Computed values

TiV3Sb2P6O24 (space group P1, No. 1)
functional: HSE06
theoretical least direct gap: 1.73 eV
theoretical band gap with spin-orbit coupling: 1.69 eV

NiCu2Ge (space group I4/mmm, No. 139)
functional: r2SCAN
unscreened plasma energy of free electrons: 7.08 eV
least unscreened plasma energy over polarisations: 5.72 eV
lowest plasmon: 17.68 eV
plasmonic quality −ε1/ε2 at 633 nm: 0.70
sunlight absorbed by an opaque piece: 31 %
daylight through a 10 nm film: 29 %